Calculations on SnSiO4 (P2) (biaxially strained by -0.8% in the (100) plane) with rigid-ion Morse (force field) yield an energy difference ΔE with respect to the unstrained lattice of 0.306 meV atom⁻¹ and an average in-plane normal stress (+ tensile, − compressive) of -0.408 GPa.
With PBE, we obtain for RuCu2Al6 (Cmcm) a near-Fermi-level density of states (DOS, window half-width ≈ 0.4 eV) of 0.445 states/eV per atom.
Calculations on Pb2WMoO8 (I-4) (biaxially strained by +3% in the (100) plane) with PBE yield a volume of 16.0 A^3/atom.
Calculations on Li3As (Fm-3m) with PBEsol yield a bulk modulus of 41 GPa.